[r²SCAN+rVV10] TiSi2(010) (Cmcm) on top of orthorhombic CrSBr(001): shortest nearest-neighbor distance across the interface = 2.61 Å, potential step due to the interface dipole = -1.73 eV
[r²SCAN+rVV10] cubic TiN(100) on top of rhombohedral SmSI(0001) (remark: this method failed a lab check: work of separation): separation work = 0.361 J m⁻²
[r²SCAN+rVV10] Fm-3m Cu(110) on I-42d CdSnP2(110), fit 2 (remark: this method failed a lab check: work of separation): separation work = 2.01 J m⁻²
[r²SCAN+rVV10] bilayer with LaOCl on top of WSe2: binding energy Eb = 13.1 meV Å⁻², interface spacing = 3.40 Å, interface dipole barrier = -0.0726 eV